DFT results

We ran r2SCAN on Mg1 Rh1 Sr2 Zn6 (R-3m) and found that its plasma frequency is 2.65 eV, its rms Fermi velocity is 3.29 ×10⁵ m/s, its resistivity times mean free path is 25.1 ×10⁻¹⁶ Ω m², its lowest plasma frequency is 2.10 eV, its highest plasma frequency is 2.89 eV and its resistivity times mean free path along best axis is 21.9 ×10⁻¹⁶ Ω m².
When MgCu3 (I4/mmm) is calculated with r2SCAN, the plasma frequency is 8.61 eV, the rms Fermi velocity is 11.2 ×10⁵ m/s, the resistivity times mean free path is 7.53 ×10⁻¹⁶ Ω m², the lowest plasma frequency is 8.46 eV, the highest plasma frequency is 8.90 eV and the resistivity times mean free path along best axis is 7.05 ×10⁻¹⁶ Ω m².
We ran r2SCAN on Ca3Au2Zn (P4/mmm) and found that its plasma frequency is 6.18 eV, its rms Fermi velocity is 7.01 ×10⁵ m/s, its resistivity times mean free path is 10.1 ×10⁻¹⁶ Ω m², its lowest plasma frequency is 6.14 eV, its highest plasma frequency is 6.27 eV and its resistivity times mean free path along best axis is 10.1 ×10⁻¹⁶ Ω m².
When CuSbTe (C2/m) is calculated with r2SCAN+rVV10, the plasma frequency is 1.09 eV, the rms Fermi velocity is 3.71 ×10⁵ m/s, the resistivity times mean free path is 169 ×10⁻¹⁶ Ω m², the lowest plasma frequency is 0.49 eV, the highest plasma frequency is 1.58 eV and the resistivity times mean free path along best axis is 83.6 ×10⁻¹⁶ Ω m².